Al_i in amorphous Ta39Al14N47, seeded in the largest open-volume sites and relaxed, site-averaged
functional: r²SCAN
remark: this method missed its lab check; a learned potential made the glass; single hops understate the barrier to diffusion
minimum single-hop barrier: 1.31 eV
solution energy at the saddle point of the lowest-barrier hop, relative to bulk Al: 2.16 eV

Zn_i in amorphous Ti42C17N41, seeded in the largest open-volume sites and relaxed, site-averaged
functional: PBEsol on r²SCAN geometries
remark: the same calculation in r2SCAN missed its lab check; a learned potential made the glass; single hops understate the barrier to diffusion
minimum single-hop barrier: 0.80 eV
solution energy at the saddle point of the lowest-barrier hop, relative to bulk Zn: 1.09 eV

an extra In atom in amorphous Ru50Ta50, relaxed from the largest voids, mean over sites
functional: r²SCAN
remark: this method missed its lab check; a learned potential made the glass; some hops don't start from their lowest state; single hops understate the barrier to diffusion
minimum single-hop barrier: 1.68 eV

an extra Ir atom in amorphous Ni55W45, relaxed from the largest voids, mean over sites
functional: r²SCAN
remark: this method missed its lab check; a learned potential made the glass; single hops understate the barrier to diffusion
minimum single-hop barrier: 2.25 eV

Na_i in amorphous Ta75Si25, seeded in the largest open-volume sites and relaxed, site-averaged
functional: RPBE on r²SCAN geometries
remark: the same calculation in r2SCAN missed its lab check; a learned potential made the glass; single hops understate the barrier to diffusion
minimum single-hop barrier: 1.02 eV
solution energy at the saddle point of the lowest-barrier hop, relative to bulk Na: 5.13 eV

Sn_i in amorphous W4N, seeded in the largest open-volume sites and relaxed, site-averaged
functional: RPBE on r²SCAN geometries
remark: the same calculation in r2SCAN missed its lab check; a learned potential made the glass; other atoms move most in some hops; single hops understate the barrier to diffusion
minimum single-hop barrier: 2.12 eV
solution energy at the saddle point of the lowest-barrier hop, relative to bulk Sn: 4.24 eV

Ta_i in amorphous Ta2N, seeded in the largest open-volume sites and relaxed, site-averaged
functional: RPBE on r²SCAN geometries
remark: the same calculation in r2SCAN missed its lab check; a learned potential made the glass; other atoms move most in some hops; the glass settled further at some sites; some hops don't start from their lowest state; single hops understate the barrier to diffusion
minimum single-hop barrier: 1.74 eV
solution energy at the saddle point of the lowest-barrier hop, relative to bulk Ta: 1.96 eV

Cu_i in amorphous WSi2, seeded in the largest open-volume sites and relaxed, site-averaged
functional: PBEsol on r²SCAN geometries
remark: the same calculation in r2SCAN missed its lab check; a learned potential made the glass; other atoms move most in some hops; some hops don't start from their lowest state; single hops understate the barrier to diffusion
minimum single-hop barrier: 0.72 eV
solution energy at the saddle point of the lowest-barrier hop, relative to bulk Cu: 0.62 eV

Mo_i in amorphous Ni50Ta50, seeded in the largest open-volume sites and relaxed, site-averaged
functional: PBEsol on r²SCAN geometries
remark: the same calculation in r2SCAN missed its lab check; a learned potential made the glass; single hops understate the barrier to diffusion
minimum single-hop barrier: 1.42 eV

P_i in amorphous Ti42C17N41, seeded in the largest open-volume sites and relaxed, site-averaged
functional: r²SCAN
remark: this method missed its lab check; a learned potential made the glass; some hops end in hardly any well; single hops understate the barrier to diffusion
minimum single-hop barrier: 1.41 eV
solution energy at the saddle point of the lowest-barrier hop, relative to bulk P: 1.83 eV

B_i in amorphous Ta4N5, seeded in the largest open-volume sites and relaxed, site-averaged
functional: RPBE on r²SCAN geometries
remark: the same calculation in r2SCAN missed its lab check; a learned potential made the glass; the glass settled further at some sites; single hops understate the barrier to diffusion
minimum single-hop barrier: 1.26 eV
solution energy at the saddle point of the lowest-barrier hop, relative to bulk B: 1.66 eV

Rh_i in amorphous Ru72B28, seeded in the largest open-volume sites and relaxed, site-averaged
functional: RPBE on r²SCAN geometries
remark: the same calculation in r2SCAN missed its lab check; a learned potential made the glass; other atoms move most in some hops; single hops understate the barrier to diffusion
minimum single-hop barrier: 1.43 eV

Ta_i in amorphous Ta4N5, seeded in the largest open-volume sites and relaxed, site-averaged
functional: PBEsol on r²SCAN geometries
remark: the same calculation in r2SCAN missed its lab check; a learned potential made the glass; the glass settled further at some sites; single hops understate the barrier to diffusion
minimum single-hop barrier: 1.40 eV
solution energy at the saddle point of the lowest-barrier hop, relative to bulk Ta: 1.13 eV

Mo_i in amorphous Zr41Si11N48, seeded in the largest open-volume sites and relaxed, site-averaged
functional: RPBE on r²SCAN geometries
remark: the same calculation in r2SCAN missed its lab check; a learned potential made the glass; the electronic state varies in some hops; the glass settled further at some sites; single hops understate the barrier to diffusion
minimum single-hop barrier: 1.46 eV
solution energy at the saddle point of the lowest-barrier hop, relative to bulk Mo: 2.73 eV

an extra Si atom in amorphous Ta50C25N25, relaxed from the largest voids, mean over sites
functional: PBEsol on r²SCAN geometries
remark: the same calculation in r2SCAN missed its lab check; a learned potential made the glass; other atoms move most in some hops; some hops don't start from their lowest state; the glass settled further at some sites; single hops understate the barrier to diffusion
minimum single-hop barrier: 1.77 eV
solution energy at the saddle point of the lowest-barrier hop, relative to bulk Si: 2.01 eV

an extra Cu atom in amorphous Pd80Si20, relaxed from the largest voids, mean over sites
functional: r²SCAN
remark: this method missed its lab check; a learned potential made the glass; some hops end in hardly any well; single hops understate the barrier to diffusion
minimum single-hop barrier: 0.86 eV

Ta_i in amorphous TaN, seeded in the largest open-volume sites and relaxed, site-averaged
functional: r²SCAN
remark: this method missed its lab check; a learned potential made the glass; other atoms move most in some hops; single hops understate the barrier to diffusion
minimum single-hop barrier: 1.91 eV
solution energy at the saddle point of the lowest-barrier hop, relative to bulk Ta: 2.27 eV

Bi_i in amorphous W2N, seeded in the largest open-volume sites and relaxed, site-averaged
functional: r²SCAN
remark: this method missed its lab check; a learned potential made the glass; some hops end in hardly any well; some hops don't start from their lowest state; single hops understate the barrier to diffusion
minimum single-hop barrier: 3.24 eV
solution energy at the saddle point of the lowest-barrier hop, relative to bulk Bi: 5.31 eV

Cu_i in amorphous Hf41Si11N48, seeded in the largest open-volume sites and relaxed, site-averaged
functional: RPBE on r²SCAN geometries
remark: the same calculation in r2SCAN missed its lab check; a learned potential made the glass; other atoms move most in some hops; some hops don't start from their lowest state; single hops understate the barrier to diffusion
minimum single-hop barrier: 0.74 eV
solution energy at the saddle point of the lowest-barrier hop, relative to bulk Cu: 1.43 eV

P_i in amorphous Ta4N5, seeded in the largest open-volume sites and relaxed, site-averaged
functional: PBEsol on r²SCAN geometries
remark: the same calculation in r2SCAN missed its lab check; a learned potential made the glass; some hops don't start from their lowest state; some hops end in hardly any well; single hops understate the barrier to diffusion
minimum single-hop barrier: 1.87 eV
solution energy at the saddle point of the lowest-barrier hop, relative to bulk P: 1.25 eV

Ta_i in amorphous Cu50Ta50, seeded in the largest open-volume sites and relaxed, site-averaged
functional: r²SCAN
remark: this method missed its lab check; a learned potential made the glass; other atoms move most in some hops; single hops understate the barrier to diffusion
minimum single-hop barrier: 1.38 eV

Na_i in amorphous WN, seeded in the largest open-volume sites and relaxed, site-averaged
functional: r²SCAN
remark: this method missed its lab check; a learned potential made the glass; other atoms move most in some hops; single hops understate the barrier to diffusion
minimum single-hop barrier: 2.60 eV
solution energy at the saddle point of the lowest-barrier hop, relative to bulk Na: 2.26 eV

an extra Mo atom in amorphous Ta2N, relaxed from the largest voids, mean over sites
functional: r²SCAN
remark: this method missed its lab check; a learned potential made the glass; other atoms move most in some hops; some hops don't start from their lowest state; single hops understate the barrier to diffusion
minimum single-hop barrier: 1.58 eV
solution energy at the saddle point of the lowest-barrier hop, relative to bulk Mo: 2.16 eV

Al_i in amorphous WSi2, seeded in the largest open-volume sites and relaxed, site-averaged
functional: RPBE on r²SCAN geometries
remark: the same calculation in r2SCAN missed its lab check; a learned potential made the glass; other atoms move most in some hops; a lower path may be missing; single hops understate the barrier to diffusion
minimum single-hop barrier: 1.01 eV
solution energy at the saddle point of the lowest-barrier hop, relative to bulk Al: 0.86 eV

Cu_i in amorphous Ni55W45, seeded in the largest open-volume sites and relaxed, site-averaged
functional: RPBE on r²SCAN geometries
remark: the same calculation in r2SCAN missed its lab check; a learned potential made the glass; single hops understate the barrier to diffusion
minimum single-hop barrier: 1.66 eV

Ag_i in amorphous W2C, seeded in the largest open-volume sites and relaxed, site-averaged
functional: r²SCAN
remark: this method missed its lab check; a learned potential made the glass; the glass settled further at some sites; single hops understate the barrier to diffusion
minimum single-hop barrier: 2.53 eV
solution energy at the saddle point of the lowest-barrier hop, relative to bulk Ag: 5.10 eV

In_i in amorphous W2N, seeded in the largest open-volume sites and relaxed, site-averaged
functional: r²SCAN
remark: this method missed its lab check; a learned potential made the glass; other atoms move most in some hops; the glass settled further at some sites; single hops understate the barrier to diffusion
minimum single-hop barrier: 2.75 eV
solution energy at the saddle point of the lowest-barrier hop, relative to bulk In: 3.95 eV

Y_i in amorphous TiN, seeded in the largest open-volume sites and relaxed, site-averaged
functional: r²SCAN
remark: this method missed its lab check; a learned potential made the glass; the glass settled further at some sites; single hops understate the barrier to diffusion
minimum single-hop barrier: 1.70 eV
solution energy at the saddle point of the lowest-barrier hop, relative to bulk Y: 0.64 eV

Ag_i in amorphous TiSi, seeded in the largest open-volume sites and relaxed, site-averaged
functional: r²SCAN
remark: this method missed its lab check; a learned potential made the glass; other atoms move most in some hops; single hops understate the barrier to diffusion
minimum single-hop barrier: 0.98 eV
solution energy at the saddle point of the lowest-barrier hop, relative to bulk Ag: 2.22 eV

P_i in amorphous W2N, seeded in the largest open-volume sites and relaxed, site-averaged
functional: r²SCAN
remark: this method missed its lab check; a learned potential made the glass; some hops end in hardly any well; the glass settled further at some sites; single hops understate the barrier to diffusion
minimum single-hop barrier: 1.81 eV
solution energy at the saddle point of the lowest-barrier hop, relative to bulk P: 1.01 eV

an extra Ta atom in amorphous MoN, relaxed from the largest voids, mean over sites
functional: r²SCAN
remark: this method missed its lab check; a learned potential made the glass; some hops end in hardly any well; other atoms move most in some hops; single hops understate the barrier to diffusion
minimum single-hop barrier: 1.85 eV
solution energy at the saddle point of the lowest-barrier hop, relative to bulk Ta: 0.45 eV

Al_i in amorphous Ru50Zr50, seeded in the largest open-volume sites and relaxed, site-averaged
functional: PBEsol on r²SCAN geometries
remark: the same calculation in r2SCAN missed its lab check; a learned potential made the glass; single hops understate the barrier to diffusion
minimum single-hop barrier: 1.11 eV